Q: What does MACE-MPA-0 (machine-learned potential) give for a N atom occupying a S lattice site (N_S) in B1 strontium sulphide (substituted fraction x = 1/27)?
A: The substitution energy is 3.76 eV.

Q: What does DFT-PBE give for an As atom occupying a Si lattice site (As_Si) (10-fold site) in CoCuSi4 (space group R-3m) (+4.5% biaxial strain in the (0001) plane (cubic {111}), 1 in 16 substituted) (remark: doubtful: it includes the strain energy of another functional's geometry)?
A: The substitution energy is 0.51 eV.

Task: estimate the DFT-PBE result for a Ti atom occupying a Nb lattice site (Ti_Nb) in TaNbO5 (space group P1) (substituted fraction x = 1/4) (remark: doubtful).
Answer: substitution energy 1.27 eV

Task: estimate the rev-vdW-DF2 result for a Cl atom occupying a Se lattice site (Cl_Se) in PbSnSSe (space group P3m1) (substituted fraction x = 1/9).
Answer: substitution energy -0.45 eV

Task: estimate the DFT-PBEsol result for a Ge atom occupying an Al lattice site (Ge_Al) in ordered Ga0.75Al0.25N (space group P3m1) (substituted fraction x = 1/4).
Answer: substitution energy 4.11 eV

Task: estimate the DFT-r2SCAN result for a Hf atom occupying a Zr lattice site (Hf_Zr) in ZrMo2 (space group I4_1/amd) (biaxial ε∥ = -0.8% on (001), doping level 1/8).
Answer: substitution energy -0.11 eV

Q: What does DFT-PBE give for a Bi atom occupying a Se lattice site (Bi_Se) in a sheet of PtSSe (substituted fraction x = 1/12) (remark: doubtful: it includes the strain energy of another functional's geometry)?
A: The substitution energy is 1.22 eV.

Q: What does DFT-r2SCAN give for a B atom occupying a C lattice site (B_C) in Si5C (space group P3m1) (substituted fraction x = 1/4) (remark: doubtful: it includes the strain energy of another functional's geometry)?
A: The substitution energy is -0.89 eV.

Task: estimate the DFT-r2SCAN result for an As atom occupying a Se lattice site (As_Se) (next to 1 Sn and 2 Ti) in TiSnSe4 (space group P2/m) (substituted fraction x = 1/16) (remark: doubtful: it includes the strain energy of another functional's geometry).
Answer: substitution energy 0.97 eV

Q: What does DFT-PBEsol give for a Ta atom occupying a W lattice site (Ta_W) (next to 4 Mo and 4 W) in ordered W0.5Mo0.5 (space group C2/m) (substituted fraction x = 1/12)?
A: The substitution energy is -0.49 eV.

Task: estimate the r²SCAN+rVV10 result for a Sb atom occupying a S lattice site (Sb_S) (site 1 of 2) in ordered InSe0.5S0.5 (space group R3m) (substituted fraction x = 1/8) (remark: doubtful: it includes the strain energy of another functional's geometry).
Answer: substitution energy 2.36 eV

Q: What does PET-MAD-S 1.6 (machine-learned potential) give for a Hf atom occupying a Nb lattice site (Hf_Nb) in K2SbNbO6 (space group P4/mmm) (substituted fraction x = 1/4)?
A: The substitution energy is -0.52 eV.

Q: What does DFT-PBEsol give for an Ag atom occupying a Cd lattice site (Ag_Cd) in cadmium aluminum selenide (CdAl2Se4) (space group I4_1/amd) (substituted fraction x = 1/4)?
A: The substitution energy is 1.41 eV.

Task: estimate the MACE-MPA-0+D3(BJ) (machine-learned potential) result for a Cl atom occupying a Se lattice site (Cl_Se) (next to 3 Mo) in ordered W0.5Mo0.5SSe (space group P3m1) (substituted fraction x = 1/8).
Answer: substitution energy 0.13 eV

Task: estimate the SevenNet-0 (machine-learned potential) result for a F atom occupying an O lattice site (F_O) (site 6 of 6) in Pb3ZrTi2O9 (space group P4mm) (substituted fraction x = 1/18).
Answer: substitution energy -0.59 eV

Task: estimate the DFT (LDA) result for a Hf atom occupying a W lattice site (Hf_W) in Ta2W2CN3 (space group Cmm2) (substituted fraction x = 1/8) (remark: doubtful).
Answer: substitution energy -2.86 eV